Calculated properties

H$_3$PO$_4$-mediated Si–O bond scission in the SiO$_2$ model cluster SiF$_3$-OSi(OH)$_3$ in water, no additional explicit waters, 1 M etchant, associative pathway / LC-ωPBE-D3(BJ)/SMD//B3LYP-D4 (remark: this method missed its lab check; the change with temperature is unreliable) / log10 of the Eyring rate per bond in s⁻¹ (80 °C, 1 mol/L of etchant): 2.8 / log10 of the Eyring rate per bond in s⁻¹ (160 °C, 1 mol/L of etchant): 2.9
baddeleyite-type hafnium dioxide, Ca$_\text{Hf}$–Nb$_\text{Hf}$ center, lowest-energy configuration for each charge state / r2SCAN (remark: the pair may not be bound; the supercell may bias an open shell's anisotropy; not checked against measurements) / lowest principal value of the elastic dipole (positive if it expands the crystal) (charge -3, Fermi level at the valence band top): 9.7 eV / middle principal value of the elastic dipole (positive if it expands the crystal) (charge -3, Fermi level at the valence band top): 12.0 eV / highest principal value of the elastic dipole (positive if it expands the crystal) (charge -3, Fermi level at the valence band top): 24.1 eV
diamond cubic elemental silicon, B$_\text{Si}$–Mn$_\text{i}$ center, spin-polarized, total moment 5 μB at charge state +1 and 4 μB at charge state 0 / r2SCAN (remark: this method missed its lab check) / transition level above valence band (+1/0): 0.37 eV / transition level below conduction band (+1/0): 0.41 eV
bare Cu(111), O atom (in C6H5CoO; bonded to C) of the adsorbed product of the step CoCp(CO)2 → Co(C5H5)(CO)* + CO*, coverage 1.14 per nm² / RPBE ΔSCF on r2SCAN+rVV10 geometries (remark: not checked against measurements; not fully relaxed in its magnetic state; the product may have lower forms) / core-level O 1s binding-energy shift (relative to O bonded to C in gaseous CoCp(CO)2, after adding the adsorbate-free surface's work function): -2.72 eV
the reaction Ir(CH2CHCH2)3* + O* → Ir(CH2CHCH2)2(CH2CHCH)* + OH* on Ir(100) / RPBE//rev-vdW-DF2 (remark: a lower path, on which other bonds change too, may exist) / activation barrier from the separately adsorbed reactants: 0.49 eV
amorphous Ga-Zn oxide (Ga:Zn = 2:1), O atom (bonded to 2 Ga and 1 Zn; to 2 Ga without the defect; 3.55 Å from the defect) at an O vacancy holding one H (charge +1; as H on metal; the missing O was bonded to 2 Ga and 1 Zn; nearest metals Ga at 1.7 Å, Zn at 3.0 Å, Ga at 3.0 Å, Ga at 3.2 Å and Ga at 3.5 Å) / r2SCAN (remark: not checked against measurements; a learned potential made the glass; includes a lasting rearrangement of the glass; without the cell's charged background, about 0.2 eV higher per unit of positive charge; with the core hole its sign may differ) / initial-state O 1s binding-energy shift (relative to its element's mean in the defect-free film): 0.24 eV / initial-state O 1s binding-energy shift (relative to the same atom without the defect): 0.55 eV
gas-phase oxygen atom transfer reaction IrCl3 + N2O → IrOCl3 + N2 / PW6B95-D3(BJ)//ωB97X-D3(BJ) (remark: the same calculation in ωB97M-V missed its lab check on transition metals' reaction enthalpies; strong spin-orbit coupling is left out) / reaction enthalpy at 298 K: -179.0 kJ/mol
hydroxylated β-Ga2O3(010), with 5.8 terminal OH and 5.8 bridging OH per nm², Ga atom (in C2H6GaO3; bonded to O and C, and to 2 O of the surface) of the adsorbed product of the step O-GaMe2* + O3 → O-GaMe(OOOMe)* (earlier: GaMe3 binds at O-H and loses Me as CH4), coverage 0.73 per nm² / r2SCAN+rVV10 (remark: the product may have lower forms) / bond length Ga-O: 1.90 Å / bond length Ga-C: 1.94 Å / shortest bond length Ga-O (to the surface): 1.85 Å / longest bond length Ga-O (to the surface): 1.93 Å / height above the adsorbate-free surface's top heavy atom: -0.1 Å
intact O$_2$ molecule in the interstitial space of amorphous In–Ga–Zn oxide (In/Ga/Zn = 3/1/1), sites beside voids, averaged / HSE06 (remark: a learned potential made the glass; not checked against measurements, and a related check on crystals missed) / effective correlation energy U: 0.21 eV
corundum (Al2O3), Bi on Al's site, charge +1, spin 1/2, about C3 symmetry, nucleus: Bi with 6 O at 2.08 to 2.22 Å, part of the defect and with the most spin / r2SCAN on HSE06 geometries (remark: the isotropic part lacks core polarization) / isotropic ²⁰⁹Bi hyperfine coupling a: 29891 MHz / axial ²⁰⁹Bi hyperfine coupling b (A∥ = a + 2b): 35.0 MHz
the gas-phase protolysis Rh(acac)(cod) + CH3CH(CH3)OH → Rh(CH3CH(CH3)O)(cod) + Hacac, Hacac: acetylacetone (enol), acac: acetylacetonate, cod: 1,5-cyclooctadiene / collision-limit rate theory on ωB97M-V//ωB97X-D3(BJ) (remark: this method missed its lab check on rates; no saddle was found, and the real rate may be far lower) / log10 of an upper bound on the reaction probability per collision (100 °C, high-pressure limit): -17.5 / log10 of an upper bound on the reaction probability per collision (200 °C, high-pressure limit): -13.7 / log10 of an upper bound on the reaction probability per collision (300 °C, high-pressure limit): -11.3 / log10 of an upper bound on the reaction probability per collision (400 °C, high-pressure limit): -9.5
Mg diffusion along the coincident-site Mo(110)/TiN(111) heterointerface (Ti-terminated TiN), 14:13 heterointerface supercell, azimuthal angle 0.8°, misfit strain of 0.2% and -2.7% accommodated in TiN / RPBE (remark: the same calculation in r2SCAN missed its lab check; an idealized interface) / segregation energy from its most stable site in bulk Mo (negative if bound): -0.02 eV
gaseous Fe(CO)4(PMe3), name: tetracarbonyl(trimethylphosphine)iron / ωB97X-D3(BJ) / largest C-Fe-P angle: 180 degrees
bare GaN(10-10), ordered monolayer of the carboxylic acid C7HF5O2 (R-COOH → RCOO* + H*, R = pentafluorophenyl, H* on a surface anion), 2.43 molecules per nm², 2 per cell / r2SCAN+rVV10 on rev-vdW-DF2 geometries (remark: this kind of calculation missed its lab check; such changes were mostly too negative) / change in work function on coating (the step in the vacuum level, with no band bending): -0.45 eV
Nb diffusion along the Σ7 (21-30)[0001] symmetric tilt grain boundary in hcp Ru / r2SCAN (remark: this method missed its lab check) / segregation energy from its most stable site in bulk Ru (negative if bound): -1.15 eV
an O vacancy with added 2 Cl near the interface of SiO2 on Si(001) (model 2), 0.8 Å into the Si from interface 1 / HSE06 (remark: one site in one model; one charge is only metastable; includes a wider rearrangement of the stack; this method missed its lab check) / transition level above valence band of Si (+2/0): -0.87 eV / transition level above valence band of Si (+1/0): -1.87 eV / transition level above valence band of Si (0/-1): 2.72 eV
V_N defect in the interface region of HfO$_2$ on GaN(0001), 3.5 Å into GaN from interface 2, N-polarity (000$\bar{1}$) face of GaN touching HfO$_2$, 4 bonds to Ga / HSE06 (remark: one site in one model; a metastable level; this method missed its lab check) / vertical level above valence band of GaN (charge +2 to +1): 1.75 eV / relaxation energy after the vertical transition (charge +2 to +1): 1.04 eV / vertical level above valence band of GaN (charge +1 to +2): -0.20 eV / relaxation energy after the vertical transition (charge +1 to +2): 0.92 eV / mass-weighted displacement ΔQ between the charge states (+2/+1): 3.7 amu^½ Å
monoclinic ZrO2 [P21/c], Sc on Zr's site next to a vacancy of O, charge +2, spin 1/2, on the O site with 3 Zr at a mean 2.09 Å, about C1 symmetry / DD-PBE0 on HSE06 geometries / net spin on all the O atoms: 1.03 electrons / net spin on all the Sc atoms: -0.01 electrons / net spin on all the Zr atoms: -0.02 electrons
GaAlSb2 [P-4m2], Hf on Al's site, an ordered alloy / r2SCAN+rVV10 / unpaired electrons (charge +1): 0.0 / unpaired electrons (charge 0): 1 / local moment on the Hf atom (charge 0, in its PAW sphere): 0.44 μB
3C-carborundum [F$\bar{4}$3m], Ir$_\text{Si}$ center, spin-polarized, total moment 0 μB at charge state +1 and 1 μB at charge state 0 / HSE06 (remark: such energies were too low in their lab check) / vertical emission energy if radiative (electron capture at charge +1): 0.09 eV / vertical photoionization energy (electron release from charge 0): 0.68 eV / vertical emission energy if radiative (hole capture at charge 0): 1.55 eV / vertical photoionization energy (hole release from charge +1): 2.14 eV
bixbyite In2O3 [Ia-3], Se on O's site, net spin 0 μB at charge +4 and 1 μB at charge +3 / HISS + one-dimensional multiphonon theory with HSE06 coupling (remark: it has rearranged away from the named sites; one charge is never the lowest (negative U); from an extrapolated curve; other routes probably dominate; such values missed their lab check badly, and real capture can be far faster) / direct multiphonon capture cross-section at 300 K (electron capture at charge +4): 2.6e-18 cm²
aluminium arsenide (AlAs) [F$\bar{4}$3m], Si_As at the Al core of the 30° Shockley partial dislocation, Burgers vector 1/6⟨112⟩, line along ⟨110⟩, glide plane (111), core structure: glide set, with its core atoms paired along the line, one defect per 16.1 Å of line / r2SCAN / distance from Si to its nearest atom (in the bulk, charge -1): 2.40 Å / Löwdin charge of Si (in the bulk, charge -1): -0.43 e
H$_2$* on Al$_3$Ta(110) (Al-terminated) with 21.5 H per nm² pre-adsorbed, A = 1.4 nm² / rev-vdW-DF2 (remark: the layer is metastable) / H-H bond length within the adsorbate: 0.75 Å
zinc-blende gallium(III) arsenide, C$_\text{As}$–V$_\text{Ga}$ center, total spin moment of 0 μB in the 0 charge state and 1 μB in the -1 charge state, with a metastable structure in the -1 charge state / r2SCAN + one-dimensional multiphonon theory with HSE06 coupling (remark: the same atoms are lower as another defect; the pair isn't bound at some charges; one vibration describes it poorly; such values missed their lab check badly, and real capture can be far faster) / direct multiphonon capture cross-section at 300 K (electron capture at charge 0): 3e-16 cm²